zirconium interstitial in amorphous Si₃N₄, charge +3, Fermi level at mid-gap, mean over cells' lowest sites
functional: r2SCAN+rVV10 on r2SCAN geometries
remark: not checked against measurements; a learned potential made the glass; the guest binds to a flaw of the glass in some cells
solution energy (against bulk Zr): 1.43 eV
solution energy (against a free Zr atom): -4.53 eV

NbSi₂ (space group P6₂22), Ru_{Si} center
functional: PBEsol on r2SCAN geometries
remark: not checked against measurements
solution energy (against bulk Ru and bulk Si): 2.06 eV

an extra Y atom in amorphous silicon oxycarbide with 9% C and no H, charge +3, Fermi level at mid-gap, mean over cells' lowest sites
functional: PBEsol on r2SCAN geometries
remark: not checked against measurements; the glass is a bond-switching model
solution energy (against bulk Y): -0.15 eV
solution energy (against a free Y atom): -4.76 eV

Ti₅Si₃ (space group P6₃/mcm), In_{Si} center
functional: PBEsol on r2SCAN geometries
remark: not checked against measurements
solution energy (against bulk In and bulk Si): 2.36 eV